Calculated properties

LAK with a full core hole on r²SCAN geometries gives an O atom (neighbours Ga at 1.80 Å (which has 3 O), Ga at 1.95 Å (5 O), Zn at 1.95 Å (4 O); 2.7 Å from the defect) at an O vacancy (charge +2; the missing O was bonded to 1 In, 1 Ga and 1 Zn; nearest metals Ga at 2.4 Å, Zn at 2.6 Å, In at 2.6 Å, Ga at 2.8 Å and Ga at 2.9 Å) in amorphous In-Ga-Zn oxide (In:Ga:Zn = 1:4:1) (1 eV broadening, energy scale calibrated to ZnO's measured peak) (remark: such values missed their lab check; a learned potential made the glass) a position of the 5th of 5 absorption peaks at the O K edge of 547.2 eV.
HSE06 gives substitutional Ru on the Zr site (RuZr) in monoclinic ZrO₂ (charge +2, spin 1, about C1 symmetry, nucleus: Ru with 7 O at 1.84 to 2.15 Å, part of the defect and with the most spin) (remark: transition-metal guests' couplings missed their lab check; the ground state is unsure; the orbital term is left out, and may be large) a weakest principal component of the ruthenium-101 hyperfine interaction of 46.8 MHz, a ¹⁰¹Ru HFC principal value Ai (middle in magnitude) of 65.6 MHz, a ¹⁰¹Ru HFC principal value Ai (largest in magnitude) of 81.4 MHz and a core-polarisation contribution to the isotropic ¹⁰¹Ru hyperfine constant of 20.7 MHz.
harmonic transition-state theory on r²SCAN+rVV10//rev-vdW-DF2 predicts that Si₃H₈* dissociation to SiH₃SiHSiH₃* and H* on the Ni/Si-terminated NiSi(111) surface at a preadsorbed CH₂CHCH₂ coverage of 1.7 nm⁻² (simulation cell of 1.16 nm² in the surface plane) (remark: the same calculation in rev-vdW-DF2 missed its lab check on clean surfaces' barriers; getting through the layer probably has a higher barrier) has a log10 of the forward rate constant in s⁻¹ at 200 °C of 12.9, a log10 of the forward rate constant in s⁻¹ at 300 °C of 12.7, a log10 of the forward rate constant in s⁻¹ at 400 °C of 12.5, a 300 °C reverse rate constant per site at unit coverages, log10(k/s⁻¹) of 0.4 and a log10 of the reactive uptake coefficient at 300 °C, excluding site blocking by the layer of 0.0.
HSE06-D3(BJ)//r²SCAN+rVV10 predicts that the reaction GaH(g) → GaH* (adsorption of a growth species) on InN(11-20) surface without adsorbates (1.40 nm² slab cell) (remark: not checked against measurements) has an adsorption energy E_ads (negative if bound) of -2.86 eV.
HISS predicts that an N vacancy near the interface of Al2O3 on Al0.25Ga0.75N(0001) (0.9 Å into the Al0.25Ga0.75N from interface 2, the N face, (000-1), of Al0.25Ga0.75N against Al2O3, at a site bonded to 1 Al + 3 Ga) (remark: one site in one model; the same calculation in HSE06 missed its lab check) has a Fermi level position above the Al₀.₂₅Ga₀.₇₅N VBM where the stable charge state changes between +1 and 0 of 4.16 eV and a Fermi level position above the Al₀.₂₅Ga₀.₇₅N VBM where the stable charge state changes between 0 and -1 of 4.57 eV.
r²SCAN+rVV10//rev-vdW-DF2 predicts that the dissociation of SiH₄* into SiH₃* and H* on the Si-terminated TaSi₂(10-12) surface precovered with 11.8 Si atoms/nm² (simulation cell of 1.53 nm² in the surface plane) (remark: not checked against measurements) has an energy change of the surface reaction, each species adsorbed on its own of -1.37 eV.
DD-PBE0 on HSE06 geometries predicts that Si on Y's site next to a vacancy of O in cubic Y2O3 (Ia-3) (charge +2, spin 1/2, on the Y site with 6 O at a mean 2.28 Å, about C1 symmetry, nucleus: O with 4 Y at 2.19 to 2.34 Å, 2.19 Å from the atom with the most spin) (remark: the sign means little, as η is near 1) has a ¹⁷O quadrupolar coupling constant CQ of -0.78 MHz.
r²SCAN on r²SCAN+rVV10 geometries predicts that a Ti atom (bonded to 4 F, and to 2 O of the surface) of intact adsorbed TiF4 on α-quartz SiO2(0001) with 9.7 geminal silanols per nm² (coverage 0.70 per nm²) (remark: less sure, as electrons probably drifted into a level that the hole pulls down) has a Bader charge on core-ionised Ti, counting the hole's positive charge of 2.30 e and a screening electrons gained by the adsorbate with the core hole (Bader count, which overstates charge transfer) of 0.31.